crystal  space group  method  result
chromium vanadate  Imma  r2SCAN+U  Vzz at the Cr nucleus 2.92 ×10²¹ V/m²; ηQ(Cr) 0.53; magnitude of the Cr quadrupole coupling constant 10.6 MHz; highest pure quadrupole resonance frequency of chromium 5.53 MHz; Vzz at the V nucleus -8.88 ×10²¹ V/m²; ηQ(V) 0.32
LaC2AtO6  C2/c  r2SCAN  Vzz at the La nucleus -11.9 ×10²¹ V/m²; ηQ(La) 0.03; magnitude of the La quadrupole coupling constant 59.4 MHz; highest pure quadrupole resonance frequency of lanthanum 12.7 MHz; Vzz at the C nucleus 2.71 ×10²¹ V/m²; ηQ(C) 0.33